Calculated properties

tetragonal Mg4Sc5Ni [P4/mmm] / r2SCAN / lattice parameter a 3.222 angstrom / c-axis lattice parameter 21.05 angstrom / calculated density 2.892 g/cm³ / average nearest-neighbor distance ⟨dNN⟩ 3.049 angstrom / separation of the closest pair of atoms 2.723 angstrom
monoclinic Y4N2SSe2 [C2/m] / LDA / electron effective mass m* 0.70 m₀
tetragonal Zr5AlPb2(101) slab [I4/mcm], film thickness 7.4 Å / PBEsol / electron work function 3.64 eV
Y2Sc6O [Fm-3m] / r2SCAN / electronic DOS in a window of about ±0.4 eV centered on the Fermi energy 1.452 states/eV per atom
orthorhombic Ca5Zn3 [Fmmm], silver incorporated on the zinc sublattice (Ag_Zn) (site 2 of 3), 1/12 substitution / r2SCAN / lattice parameter a 11.05 angstrom / unit-cell parameter b 11.05 angstrom / c-axis lattice parameter 15.44 angstrom / average distance from the dopant site to its nearest neighbor 2.626 angstrom / relative change in volume per atom 0.038 %
tetragonal Pt3Ag5 [P4/mmm], cadmium incorporated on the silver sublattice (Cd_Ag) (site 2 of 3), 1/20 substitution / r2SCAN (remark: doubtful) / electronic DOS in a window of about ±0.4 eV centered on the Fermi energy 0.690 states/eV per atom
MgV2O2F8, neutral fluorine monovacancy (v_F) (site 2 of 3) in a sheet, 26-atom host supercell / HSE06 (remark: doubtful) / ionization potential 7.25 eV
monoclinic HfTa2MoC4(010) slab [C2/m], film thickness 7.9 Å / WC / electronic DOS in a window of about ±0.2 eV centered on the Fermi energy 0.493 states/eV per atom
trigonal TaMoS2Se2 [P3m1], antimony incorporated on the selenium sublattice (Sb_Se) (site 1 of 4), 1/12 substitution / r2SCAN+D3(BJ) / lattice parameter a 3.323 angstrom / c-axis lattice parameter 25.28 angstrom / average of the 3 shortest interatomic distances from the doping site 2.765 angstrom / relative change in volume per atom 0.953 %
orthorhombic Fe5PtPdNi3 [Amm2] / r2SCAN / electronic DOS in a window of about ±0.2 eV centered on the Fermi energy 0.546 states/eV per atom / spin polarization near the Fermi level -52.33 % / maximum local spin moment 3.031 Bohr magnetons
monoclinic In6GaAs5Sb2 [Cm], hafnium incorporated on the indium sublattice (Hf_In) (site 1 of 6), 1/18 substitution / r2SCAN / calculated highest occupied to lowest unoccupied eigenvalue gap 0.000 eV
trigonal IrCo(10-11) slab [P-3m1], film thickness 6.6 Å / r2SCAN / electronic DOS in a window of about ±0.2 eV centered on the Fermi energy 1.016 states/eV per atom / spin polarization near the Fermi level -18.30 % / maximum local spin moment 2.162 Bohr magnetons
orthorhombic SrLaCo(100) slab [Cmcm], film thickness 3.9 Å / PBEsol (remark: doubtful: a label or description may not fit the structure that was computed) / electron work function 2.71 eV
monoclinic MgAg3ZnGa(001) slab [P2_1/m], film thickness 8.9 Å / PBEsol / surface energy σ 0.84 J/m^2
kesterite Cu2ZnGeTe4, gallium incorporated on the germanium sublattice (Ga_Ge), 1/5 substitution / vdW-DF3-opt1 / calculated highest occupied to lowest unoccupied eigenvalue gap 0.000 eV
orthorhombic V11Cr(010) slab [Cmmm], film thickness 6.3 Å / PBEsol / calculated energy band gap 0.00 eV
Co2Cu5 [R-3m] / PBEsol / lowest zone-centre optic mode frequency (negative when imaginary) 53.31 1/cm
tetragonal CoAl2S4 [I4_1/amd] / r2SCAN (remark: not the ground state) / maximum local spin moment 2.431 Bohr magnetons
monoclinic BaSrCaPbSe4 [P2/m] / HSE06 / volume 30.8 Å^3/atom
trigonal ordered ZnS0.375Se0.375Te0.25 [P3m1], arsenic incorporated on the tellurium sublattice (As_Te) (site 1 of 2), 1/6 substitution / r2SCAN+D3(BJ)-ATM (remark: doubtful) / total magnetization of the cell 0.047 Bohr magnetons / maximum local spin moment 0.032 Bohr magnetons
orthorhombic ScAgSe2 [P2_12_12_1] / HISS+SOC / calculated minimum vertical band gap 2.100 eV
tetragonal Ti2WCr3 [P4/mmm] / SCAN / net magnetization 0.59 μB/atom
tetragonal ordered Mg0.8Zn0.2In(110) slab [P4/mmm], film thickness 8.9 Å / r2SCAN / surface energy σ 0.62 J/m^2
monoclinic Mg3HfTi2N6(010) slab [C2/m], film thickness 13.8 Å / HSE06 / surface energy σ 2.59 J/m^2
CrB-type yttrium monosilicide, hafnium incorporated on the yttrium sublattice (Hf_Y), 1/16 substitution / HISS / electronic DOS in a window of about ±0.4 eV centered on the Fermi energy 0.382 states/eV per atom
Cs2MoBr6 [Fm-3m] / OFR2 / electronic DOS in a window of about ±0.4 eV centered on the Fermi energy 0.432 states/eV per atom / spin polarization near the Fermi level 99.94 % / maximum local spin moment 1.721 Bohr magnetons
monoclinic WMo2SSe5 [Cm], freestanding sheet, 2L / TASK (remark: doubtful) / ionization potential 5.46 eV
orthorhombic TaCl3Br [Immm], neutral chlorine monovacancy (V_Cl) (1-fold site), 30-atom simulation cell, with respect to the elemental phases / HSE06+D3(BJ) (remark: doubtful: it includes the strain energy of another functional's geometry) / defect formation energy 3.04 eV
MgZr2Pt, (110)-oriented film, ~12 Å thick, outermost Mg replaced by Cd / HSE06 / electronic DOS in a window of about ±0.2 eV centered on the Fermi energy 0.502 states/eV per atom
monoclinic CdHgZnSe3(010) slab [Cm], film thickness 6.3 Å / SCAN+rVV10 (remark: doubtful: it includes the strain energy of another functional's geometry) / surface energy σ 0.41 J/m^2
trigonal MgCd2Zn3S6(10-10) slab [P31m], film thickness 5.9 Å / r2SCAN / ionization potential 6.42 eV
TaMoTe4 [Pmn21], sheet, 1 layer / r2SCAN+D3(BJ) / electronic DOS in a window of about ±0.2 eV centered on the Fermi energy 0.299 states/eV per atom